| crystal | system | functional | remark | Ga 1s XPS binding energy shift (initial-state approximation) referenced to the mean of all Ga sites in the defect-free film [eV] | Ga 1s BE shift (initial state only, same atom, defective minus pristine) [eV] |
|---|---|---|---|---|---|
| amorphous InGaZnO4 (cooled at 3 K/ps) | Ga atom (with a share of the trapped electrons; neighbours O at 1.83, 1.84 and 1.93 Å; nearest metal Ga at 2.35 Å; 1.66 Å from the defect) at an O vacancy holding one H (charge -1; as H on metal; the missing O was bonded to 3 Ga; nearest metals Ga at 1.7 Å, Ga at 2.0 Å, Ga at 2.2 Å, Ga at 3.0 Å and Zn at 3.3 Å) | r2SCAN | not checked against measurements; a learned potential made the glass; metals trap two of the electrons, and in HSE06 such forms are almost never as stable as charge +1; without the cell's charged background, about 0.2 eV higher per unit of positive charge; with the core hole its sign may differ | -0.11 | -0.17 |
| non-crystalline In–Ga–Zn oxide with [In]:[Ga]:[Zn] = 2:3:1 | Ga atom (bonded to 4 O; 3.92 Å from the defect) at interstitial H (charge -1; as a hydroxyl; nearest metals In at 2.6 Å, In at 2.7 Å, In at 2.7 Å, In at 2.8 Å and In at 2.9 Å) | r2SCAN | not checked against measurements; a learned potential made the glass; it may ionize in a larger cell; metals trap two of the electrons, and in HSE06 such forms are almost never as stable as charge +1; includes a lasting rearrangement of the glass; without the cell's charged background, about 0.2 eV higher per unit of positive charge; with the core hole its sign may differ | -0.17 | -0.24 |
| a-In-Ga-O (cation ratio In:Ga = 1:2) | Ga atom (bonded to 5 O; 3.36 Å from the defect) at an O vacancy (charge +2; the missing O was bonded to 2 In and 1 Ga; nearest metals Ga at 2.0 Å, In at 2.1 Å, In at 2.5 Å, In at 3.0 Å and In at 3.2 Å) | r2SCAN | not checked against measurements; a learned potential made the glass; without the cell's charged background, about 0.2 eV higher per unit of positive charge; with the core hole its sign may differ | 0.41 | 0.40 |
| Ga2O3 (amorphous) | Ga atom (bonded to 4 O; 2.76 Å from the defect) at interstitial H (charge -1; as H on metal; nearest metals Ga at 1.6 Å, Ga at 1.8 Å, Ga at 2.8 Å, Ga at 2.9 Å and Ga at 3.0 Å) | r2SCAN | not checked against measurements; a learned potential made the glass; usually not the lowest form at this charge; without the cell's charged background, about 0.2 eV higher per unit of positive charge; with the core hole its sign may differ | -0.06 | -0.27 |
| amorphous In-Ga oxide (In:Ga = 1:5) | Ga atom (bonded to 4 O; 3.65 Å from the defect) at an O vacancy holding two H (charge +2; as one H on metal and a hydroxyl; the missing O was bonded to 3 Ga; nearest metals Ga at 1.9 Å, Ga at 2.2 Å, Ga at 2.3 Å, In at 3.5 Å and Ga at 3.7 Å) | r2SCAN | not checked against measurements; a learned potential made the glass; without the cell's charged background, about 0.2 eV higher per unit of positive charge; with the core hole its sign may differ | 0.18 | 0.13 |
| non-crystalline In–Ga–Zn oxide with [In]:[Ga]:[Zn] = 1:2:1 | Ga atom (neighbours O at 1.88, 1.89, 1.89, 1.92 and 2.24 Å; nearest metal Zn at 2.92 Å; 2.38 Å from the defect) at interstitial H (charge +1; as a hydroxyl; nearest metals Ga at 2.4 Å, Ga at 2.4 Å, Zn at 2.6 Å, Zn at 2.7 Å and In at 2.8 Å) | r2SCAN | not checked against measurements; a learned potential made the glass; without the cell's charged background, about 0.2 eV higher per unit of positive charge; with the core hole its sign may differ | 0.41 | 0.33 |
| a-Ga-Zn-O (cation ratio Ga:Zn = 5:1) | Ga atom (neighbours O at 1.80, 1.86 and 1.94 Å; H at 1.55 Å; nearest metal Ga at 2.84 Å; 1.55 Å from the defect) at interstitial H (charge -1; as H on metal; nearest metals Ga at 1.5 Å, Zn at 2.1 Å, Ga at 2.5 Å, Ga at 2.8 Å and Ga at 2.9 Å) | r2SCAN | not checked against measurements; a learned potential made the glass; usually not the lowest form at this charge; without the cell's charged background, about 0.2 eV higher per unit of positive charge; with the core hole its sign may differ | -0.17 | -0.47 |
| amorphous In-Ga oxide (In:Ga = 1:1) | Ga atom (bonded to 5 O; 2.50 Å from the defect) at interstitial H (charge +1; as a hydroxyl; nearest metals In at 2.4 Å, Ga at 2.4 Å, Ga at 2.5 Å, In at 2.6 Å and In at 3.8 Å) | r2SCAN | not checked against measurements; a learned potential made the glass; without the cell's charged background, about 0.2 eV higher per unit of positive charge; with the core hole its sign may differ | -0.15 | 0.07 |
| a-Ga-Zn-O (cation ratio Ga:Zn = 2:1) | Ga atom (bonded to 4 O; 3.70 Å from the defect) at an O vacancy with one H 2.3 Å away (charge -1; as H on metal; the missing O was bonded to 2 Ga and 1 Zn; the metals nearest to the vacant site are Zn at 1.2 Å, Ga at 1.7 Å, Ga at 2.5 Å, Ga at 3.0 Å and Ga at 3.1 Å) | r2SCAN | not checked against measurements; a learned potential made the glass; metals trap two of the electrons; without the cell's charged background, about 0.2 eV higher per unit of positive charge; with the core hole its sign may differ | 0.11 | -0.02 |
| amorphous In-Ga oxide (In:Ga = 2:1) | Ga atom (neighbours O at 1.83, 1.85 and 1.90 Å; H at 1.58 Å; nearest metal Ga at 3.01 Å; 1.58 Å from the defect) at an O vacancy holding two H (charge 0; as two H on metals; the missing O was bonded to 2 In and 2 Ga; nearest metals Ga at 2.0 Å, Ga at 2.0 Å, In at 2.6 Å, In at 2.6 Å and Ga at 3.5 Å) | r2SCAN | not checked against measurements; a learned potential made the glass; with the core hole its sign may differ | 0.33 | -0.17 |
| non-crystalline In–Ga–Zn oxide with [In]:[Ga]:[Zn] = 10:1:1 | Ga atom (with a share of the trapped electrons; neighbours O at 1.85, 1.87 and 1.96 Å; nearest metal In at 2.70 Å; 1.87 Å from the defect) at an O vacancy holding one H (charge -1; as H on metal; the missing O was bonded to 3 In and 1 Ga; nearest metals In at 1.8 Å, Ga at 1.9 Å, In at 2.4 Å, In at 2.8 Å and In at 3.4 Å) | r2SCAN | not checked against measurements; a learned potential made the glass; it may ionize in a larger cell; metals trap two of the electrons, and in HSE06 such forms are almost never as stable as charge +1; without the cell's charged background, about 0.2 eV higher per unit of positive charge; with the core hole its sign may differ | -0.01 | -0.06 |
| non-crystalline In–Ga–Zn oxide with [In]:[Ga]:[Zn] = 1:3:6 | Ga atom (bonded to 4 O; 3.63 Å from the defect) at interstitial H (charge -1; as a hydroxyl; nearest metals Zn at 2.4 Å, Ga at 2.4 Å, Zn at 2.5 Å, Zn at 2.6 Å and Ga at 2.6 Å) | r2SCAN | not checked against measurements; a learned potential made the glass; metals trap two of the electrons, and in HSE06 such forms are almost never as stable as charge +1; includes a lasting rearrangement of the glass; without the cell's charged background, about 0.2 eV higher per unit of positive charge; with the core hole its sign may differ | -0.07 | -0.03 |
| non-crystalline In–Ga–Zn oxide with [In]:[Ga]:[Zn] = 1:4:1 | Ga atom (bonded to 4 O; 2.97 Å from the defect) at interstitial H (charge -1; as a hydroxyl; nearest metals Ga at 2.5 Å, Zn at 2.7 Å, In at 2.7 Å, Ga at 3.0 Å and In at 3.0 Å) | r2SCAN | not checked against measurements; a learned potential made the glass; it may ionize in a larger cell; metals trap two of the electrons, and in HSE06 such forms are almost never as stable as charge +1; includes a lasting rearrangement of the glass; without the cell's charged background, about 0.2 eV higher per unit of positive charge; with the core hole its sign may differ | 0.09 | -0.14 |
| non-crystalline In–Ga–Zn oxide with [In]:[Ga]:[Zn] = 3:2:1 | Ga atom (bonded to 5 O; 2.96 Å from the defect) at interstitial H (charge -1; as a hydroxyl; nearest metals In at 2.6 Å, In at 2.6 Å, Ga at 2.7 Å, In at 2.7 Å and Ga at 3.0 Å) | r2SCAN | not checked against measurements; a learned potential made the glass; it may ionize in a larger cell; metals trap two of the electrons, and in HSE06 such forms are almost never as stable as charge +1; without the cell's charged background, about 0.2 eV higher per unit of positive charge; with the core hole its sign may differ | 0.21 | 0.02 |
| a-In-Ga-O (cation ratio In:Ga = 3:1) | Ga atom (bonded to 5 O; 2.88 Å from the defect) at interstitial H (charge -1; as H on metal; nearest metals Ga at 1.7 Å, In at 2.3 Å, Ga at 2.9 Å, Ga at 3.2 Å and In at 3.3 Å) | r2SCAN | not checked against measurements; a learned potential made the glass; usually not the lowest form at this charge; without the cell's charged background, about 0.2 eV higher per unit of positive charge; with the core hole its sign may differ | 0.12 | 0.05 |
| non-crystalline In–Ga–Zn oxide with [In]:[Ga]:[Zn] = 3:1:2 | Ga atom (bonded to 4 O; 3.81 Å from the defect) at interstitial H (charge +1; as a hydroxyl; nearest metals Zn at 2.3 Å, Zn at 2.5 Å, Zn at 2.8 Å, Ga at 3.1 Å and Zn at 3.1 Å) | r2SCAN | not checked against measurements; a learned potential made the glass; without the cell's charged background, about 0.2 eV higher per unit of positive charge; with the core hole its sign may differ | -0.07 | -0.06 |
| a-Ga-Zn-O (cation ratio Ga:Zn = 1:5) | Ga atom (with a share of the trapped electrons; neighbours O at 1.83, 1.88 and 1.97 Å; nearest metal Ga at 2.42 Å; 1.53 Å from the defect) at an O vacancy (charge 0; the missing O was bonded to 2 Ga and 1 Zn; nearest metals Ga at 1.3 Å, Ga at 1.5 Å, Zn at 2.6 Å, Zn at 3.1 Å and Zn at 3.1 Å) | r2SCAN | not checked against measurements; a learned potential made the glass; with the core hole its sign may differ | -0.07 | 0.15 |
| amorphous In-Ga-Zn oxide (In:Ga:Zn = 1:1:4) | Ga atom (bonded to 4 O; 3.32 Å from the defect) at an O vacancy (charge 0; the missing O was bonded to 1 In, 1 Ga and 2 Zn; nearest metals Ga at 1.6 Å, Zn at 1.7 Å, In at 2.1 Å, Zn at 2.6 Å and Ga at 3.3 Å) | r2SCAN | not checked against measurements; a learned potential made the glass; with the core hole its sign may differ | -0.32 | 0.01 |
| amorphous Ga-Zn oxide (Ga:Zn = 1:1) | Ga atom (bonded to 4 O; 3.42 Å from the defect) at an O vacancy holding one H (charge +1; as H on metal; the missing O was bonded to 1 Ga and 3 Zn; nearest metals Zn at 1.7 Å, Zn at 2.0 Å, Ga at 2.1 Å, Zn at 2.9 Å and Ga at 3.4 Å) | r2SCAN | not checked against measurements; a learned potential made the glass; without the cell's charged background, about 0.2 eV higher per unit of positive charge; with the core hole its sign may differ | 0.27 | 0.08 |
| non-crystalline In–Ga–Zn oxide with [In]:[Ga]:[Zn] = 3:1:1 | Ga atom (bonded to 4 O; 2.61 Å from the defect) at interstitial H (charge -1; as a hydroxyl; nearest metals Zn at 2.4 Å, In at 2.6 Å, Ga at 2.6 Å, In at 2.7 Å and In at 2.9 Å) | r2SCAN | not checked against measurements; a learned potential made the glass; metals trap two of the electrons, and in HSE06 such forms are almost never as stable as charge +1; includes a lasting rearrangement of the glass; without the cell's charged background, about 0.2 eV higher per unit of positive charge; with the core hole its sign may differ | -0.16 | 0.13 |